At the r²SCAN with semicore states level, an O atom (bonded to 1 In and 2 Ga at 1.84 to 2.30 Å) in underdense amorphous InGaZnO4 of density 5.24 g/cm³ (no defects, quench #8) (remark: such values missed their lab check; a learned potential made the glass) shows a ¹⁷O C_Q of 5.13 MHz. At the r2SCAN level, an O atom (bonded to 3 In and 1 Zn; 3.31 Å from the defect) at interstitial H (charge -1; as H on metal; nearest metals Zn at 1.7 Å, Zn at 1.7 Å, Zn at 1.8 Å, Zn at 2.8 Å and In at 3.2 Å) in amorphous In-Zn oxide (In:Zn = 1:2) (remark: such values missed their lab check; a learned potential made the glass; it may ionize in a larger cell; usually not the lowest form at this charge) shows a ¹⁷O C_Q of 2.24 MHz and a η (EFG) of 0.86. At the LAK on r²SCAN geometries level, an O atom (bonded to 1 In and 2 Zn; 3.02 Å from the defect) at an O vacancy holding one H (charge +1; as H on metal; the missing O was bonded to 1 In, 1 Ga and 2 Zn; nearest metals Zn at 1.8 Å, Zn at 2.1 Å, In at 2.5 Å, Ga at 2.9 Å and Zn at 3.4 Å) in amorphous oxide with a metal composition of In:Ga:Zn = 4:2:3 (remark: such values missed their lab check; a learned potential made the glass; the sign means little, as η is near 1) shows a ¹⁷O C_Q of 4.03 MHz. At the r2SCAN level, an O atom (bonded to 4 Ga; 3.73 Å from the defect) at interstitial H (charge +1; as a hydroxyl; nearest metals Ga at 2.2 Å, Ga at 2.3 Å, Ga at 2.6 Å, Ga at 2.9 Å and Ga at 2.9 Å) in glassy Ga2O3 (remark: such values missed their lab check; a learned potential made the glass; includes a lasting rearrangement of the glass; the sign means little, as η is near 1) shows a ¹⁷O C_Q of -1.27 MHz and a η (EFG) of 0.99. At the HSE06 on r²SCAN geometries level, an O atom (of a hydroxyl; neighbours Ga at 1.96 Å (which has 5 O), In at 2.37 Å (5 O), In at 2.40 Å (6 O); H at 0.976 Å; 0.98 Å from the defect) at interstitial H (charge +1; as a hydroxyl; nearest metals Ga at 2.4 Å, In at 2.6 Å, In at 2.7 Å, In at 3.0 Å and Ga at 3.3 Å) in amorphous oxide with a metal composition of In:Ga:Zn = 2:2:1 (remark: such values missed their lab check; a learned potential made the glass; includes a lasting rearrangement of the glass) shows a ¹⁷O C_Q of 5.41 MHz and a η (EFG) of 0.77. According to r2SCAN, an O atom (bonded to 1 In and 2 Ga; 3.47 Å from the defect) at interstitial H (charge -1; as a hydroxyl; nearest metals Zn at 2.5 Å, Zn at 2.5 Å, Zn at 2.5 Å, Ga at 3.2 Å and Ga at 3.2 Å) in amorphous oxide with a metal composition of In:Ga:Zn = 1:2:1 (remark: such values missed their lab check; a learned potential made the glass; metals trap two of the electrons, and in HSE06 such forms are almost never as stable as charge +1; includes a lasting rearrangement of the glass) has a ¹⁷O C_Q of 5.77 MHz and a η (EFG) of 0.40. According to r²SCAN with semicore states, an O atom (bonded to 4 In at 2.11 to 2.44 Å) in glassy In2O3 (no defects, quench #4) (remark: such values missed their lab check; a learned potential made the glass) has a ¹⁷O C_Q of -2.85 MHz. At the LAK on r²SCAN geometries level, an O atom (bonded to 2 In and 1 Ga; 3.15 Å from the defect) at an O vacancy holding two H (charge +2; as one H on metal and a hydroxyl; the missing O was bonded to 3 In and 1 Zn; nearest metals In at 2.1 Å, In at 2.1 Å, In at 2.6 Å, Zn at 2.7 Å and In at 3.6 Å) in amorphous oxide with a metal composition of In:Ga:Zn = 5:1:3 (remark: such values missed their lab check; a learned potential made the glass; includes a lasting rearrangement of the glass) shows a ¹⁷O C_Q of 4.76 MHz. At the r2SCAN level, an O atom (bonded to 1 Ga and 2 Zn; 3.14 Å from the defect) at an O vacancy holding two H (charge 0; as two H on metals; the missing O was bonded to 2 Ga and 2 Zn; nearest metals Ga at 1.9 Å, Zn at 2.3 Å, Zn at 2.7 Å, Zn at 3.0 Å and Ga at 3.0 Å) in a-Ga-Zn-O (cation ratio Ga:Zn = 1:1) (remark: such values missed their lab check; a learned potential made the glass) shows a ¹⁷O C_Q of 4.03 MHz and a η (EFG) of 0.39. At the r²SCAN with semicore states level, an O atom (bonded to 3 In and 1 Zn at 1.96 to 2.52 Å) in amorphous oxide with a metal composition of In:Ga:Zn = 1:1:2 (no defects, quench #5) (remark: such values missed their lab check; a learned potential made the glass) shows a ¹⁷O C_Q of -1.95 MHz. At the HSE06 on r²SCAN geometries level, an O atom (bonded to 2 In and 2 Zn; 3.35 Å from the defect) at interstitial H (charge +1; as a hydroxyl; nearest metals Ga at 2.3 Å, Zn at 2.4 Å, Ga at 2.5 Å, Ga at 2.9 Å and In at 3.3 Å) in amorphous oxide with a metal composition of In:Ga:Zn = 2:1:2 (remark: such values missed their lab check; a learned potential made the glass; includes a lasting rearrangement of the glass) shows a ¹⁷O C_Q of -2.67 MHz. According to LAK on r²SCAN geometries, an O atom (bonded to 1 Ga and 2 Zn; 3.41 Å from the defect) at an O vacancy (charge 0; the missing O was bonded to 1 In and 2 Ga; nearest metals In at 1.5 Å, Ga at 1.7 Å, Ga at 2.8 Å, Zn at 3.2 Å and Zn at 3.3 Å) in amorphous oxide with a metal composition of In:Ga:Zn = 2:1:1 (remark: such values missed their lab check; a learned potential made the glass) has a ¹⁷O C_Q of 4.38 MHz. At the HSE06 on r²SCAN geometries level, an O atom (bonded to 1 In and 3 Zn; 2.87 Å from the defect) at interstitial H (charge -1; as H on metal; nearest metals Zn at 1.7 Å, In at 1.9 Å, Zn at 2.5 Å, Zn at 3.2 Å and In at 3.3 Å) in a-In-Zn-O (cation ratio In:Zn = 1:1) (remark: such values missed their lab check; a learned potential made the glass; usually not the lowest form at this charge) shows a ¹⁷O C_Q of 2.89 MHz. At the r2SCAN level, an O atom (bonded to 1 In and 2 Ga; 2.88 Å from the defect) at an O vacancy holding one H (charge +1; as H on metal; the missing O was bonded to 1 In and 2 Ga; nearest metals Ga at 1.9 Å, In at 2.5 Å, Ga at 2.9 Å, Ga at 2.9 Å and Ga at 3.3 Å) in amorphous oxide with a metal composition of In:Ga:Zn = 1:4:1 (remark: such values missed their lab check; a learned potential made the glass) shows a ¹⁷O C_Q of 5.16 MHz and a η (EFG) of 0.30. At the LAK on r²SCAN geometries level, an O atom (bonded to 3 In and 1 Zn at 1.97 to 2.18 Å) in amorphous oxide with a metal composition of In:Ga:Zn = 5:1:6 (no defects, quench #3) (remark: such values missed their lab check; a learned potential made the glass; the sign means little, as η is near 1) shows a ¹⁷O C_Q of -1.40 MHz. At the r2SCAN level, an O atom (bonded to 2 Ga and 1 Zn; 3.30 Å from the defect) at interstitial H (charge -1; as a hydroxyl; nearest metals Ga at 2.4 Å, Ga at 2.4 Å, In at 2.6 Å, In at 2.6 Å and Ga at 3.0 Å) in amorphous oxide with a metal composition of In:Ga:Zn = 1:3:2 (remark: such values missed their lab check; a learned potential made the glass; it may ionize in a larger cell; metals trap two of the electrons, and in HSE06 such forms are almost never as stable as charge +1) shows a ¹⁷O C_Q of 4.05 MHz and a η (EFG) of 0.84. According to LAK on r²SCAN geometries, an O atom (bonded to 2 Ga and 1 Zn; 3.93 Å from the defect) at interstitial H (charge +1; as a hydroxyl; nearest metals Zn at 2.4 Å, Zn at 2.5 Å, Zn at 2.5 Å, Zn at 2.6 Å and Ga at 2.8 Å) in amorphous oxide with a metal composition of In:Ga:Zn = 1:3:6 (remark: such values missed their lab check; a learned potential made the glass) has a ¹⁷O C_Q of 5.16 MHz. According to r2SCAN, an O atom (bonded to 4 In; to 3 In without the defect; 2.58 Å from the defect) at interstitial H (charge -1; as a hydroxyl; nearest metals In at 2.5 Å, In at 2.5 Å, In at 2.8 Å, In at 3.0 Å and In at 3.1 Å) in a-In-Ga-O (cation ratio In:Ga = 3:1) (remark: such values missed their lab check; a learned potential made the glass; it may ionize in a larger cell; metals trap two of the electrons, and in HSE06 such forms are almost never as stable as charge +1; includes a lasting rearrangement of the glass) has a ¹⁷O C_Q of -2.53 MHz and a η (EFG) of 0.41. According to r²SCAN with semicore states, an O atom (bonded to 2 In and 2 Ga at 1.89 to 2.28 Å) in amorphous oxide with a metal composition of In:Ga:Zn = 3:1:1 (no defects, quench #4) (remark: such values missed their lab check; a learned potential made the glass) has a ¹⁷O C_Q of 1.67 MHz. According to r2SCAN, an O atom (bonded to 1 In and 3 Zn; 2.84 Å from the defect) at interstitial H (charge -1; as H on metal; nearest metals Zn at 1.6 Å, Zn at 1.8 Å, In at 2.2 Å, Zn at 2.6 Å and Zn at 3.4 Å) in amorphous In-Zn oxide (In:Zn = 1:3) (remark: such values missed their lab check; a learned potential made the glass; usually not the lowest form at this charge; includes a lasting rearrangement of the glass) has a ¹⁷O C_Q of -3.77 MHz and a η (EFG) of 0.57. At the HSE06 on r²SCAN geometries level, an O atom (bonded to 2 In and 1 Ga at 1.82 to 2.11 Å) in a-In-Ga-O (cation ratio In:Ga = 1:1) (no defects, quench #3) (remark: such values missed their lab check; a learned potential made the glass) shows a ¹⁷O C_Q of 6.01 MHz.